Q: What does TM give for BaSrCa2P2O [I4mm, No. 107] (uniaxial strain ∥ [001]: +1%, transverse dimensions constant)?
A: The calculated minimum direct band gap is 0.819 eV.

Q: What does SCAN0 give for the copper zinc indium selenide Cu2ZnIn2Se5 [Cm, No. 8]?
A: The calculated minimum direct band gap is 1.543 eV.

Q: What does DSH give for the lithium iridium selenide LiIrSe2 [P-3m1, No. 164]?
A: The calculated minimum direct band gap is 1.846 eV.

Task: estimate the DFT-LDA result for the lithium barium tin oxide Li2BaSnO4 [I-42m, No. 121].
Answer: calculated minimum direct band gap 2.661 eV